- BaPdBiO6 (space group P312), on the lattice of BaPdSbO6: r²SCAN lowest zone-center optical phonon frequency (negative if imaginary) 91.31 cm-1
- Mg4ZnCdS6 (space group C2/m), at 15 GPa: r²SCAN lowest zone-center optical phonon frequency (negative if imaginary) 90.52 cm-1, mean electronic dielectric constant ε_∞ 5.832, n_avg (long-wavelength limit, mean over directions) 2.415
- ScTiFe4 (space group F-43m): r²SCAN (remark: doubtful) lowest zone-center optical phonon frequency (negative if imaginary) 190.8 cm-1
- tetragonal Ag₂CaGaGe (space group I4mm), in the SrAg₂GaGe lattice: HSE lowest zone-center optical phonon frequency (negative if imaginary) 43.65 cm-1
- tetragonal BaFGeSc (space group P4/nmm), (110) in-plane biaxial strain of +2%: r²SCAN lowest zone-center optical phonon frequency (negative if imaginary) 43.82 cm-1
- orthorhombic Mg₄S₂Se₃Zn (space group Imm2), (001) in-plane biaxial strain of -0.75%: r²SCAN lowest zone-center optical phonon frequency (negative if imaginary) 50.72 cm-1, mean electronic dielectric constant ε_∞ 4.391, n_avg (long-wavelength limit, mean over directions) 2.095
- cubic In₂Ni (space group Fm3̄m): LDA lowest zone-center optical phonon frequency (negative if imaginary) 146.0 cm-1
- Ag2CdGeS4 (space group I-42m): LDA lowest zone-center optical phonon frequency (negative if imaginary) 36.07 cm-1